compound & space group & system & theory & average nearest-neighbor distance [Å] & height difference between the highest and lowest nuclei in the film [Å] & shortest nearest-neighbor distance [Å] \\
\hline
SrAg4Ge2 & Cmmm & (100) surface, 4.4 Å film & DFT-r2SCAN & 2.678 & 2.298 & 2.558 \\